First-principles data

With r²SCAN+rVV10, we obtain for AuBi2Pu (P4/nmm, No. 129) a formation enthalpy of -0.5 eV atom⁻¹.
With r²SCAN+rVV10, we obtain for Ac4N2SeTe2 (C2/m, No. 12) a convex hull distance ΔE_hull of 4 meV per atom, a cohesive energy per atom of 5.56 eV atom⁻¹, a mass density of 7.80 g/cm^3 and an E_form (SOC) of -1.919 eV atom⁻¹.
With r²SCAN+U, we obtain for AgCuF6K2 (Fm-3m, No. 225) a net magnetization of 0.0 μB per atom.
With r²SCAN+rVV10 shifted to the HSE06 gap, we obtain for In2S3Si (P-1, No. 2) a refractive index for 589 nm light polarised at an angle of 33° to the a-axis of 3.06, a principal index of refraction at λ = 589 nm with vibration direction 39° from c of 3.25 and a principal index of refraction at λ = 589 nm with vibration direction 52° from c of 3.90.
With DFT (r2SCAN), we obtain for Ni4PtSn (P6/mmm, No. 191) a Ni 3d projected DOS at the Fermi level (states/eV per Ni atom) of 1.43, a Pt 5d projected DOS at the Fermi level (states/eV per Pt atom) of 0.49, a Sn 5s projected DOS at the Fermi level (states/eV per Sn atom) of 0.048 and a Sn 5p projected DOS at the Fermi level (states/eV per Sn atom) of 0.24.
Calculations on Br6Li2Mn (P-31m, No. 162) with r²SCAN+U+rVV10 yield a convex hull distance ΔE_hull of 66 meV per atom and a mass density of 4.04 g/cm^3.
With DFT (r2SCAN), we obtain for Ga3GePt4Sr2 (P-4m2, No. 115) an imaginary part of the interband dielectric function at 0.5 eV of 97, an imaginary part of the interband dielectric function at 0.75 eV of 46, an imaginary part of the interband dielectric function at 1 eV of 34, an imaginary part of the interband dielectric function at 1.25 eV of 33, an imaginary part of the interband dielectric function at 1.5 eV of 20 and an imaginary part of the interband dielectric function at 2 eV of 16.
Calculations on Li2RaSe2 (I4/mmm, No. 139) with DFT (r2SCAN) yield a computed lowest direct bandgap of 2.42 eV and a computed energy gap including spin-orbit interaction of 2.34 eV.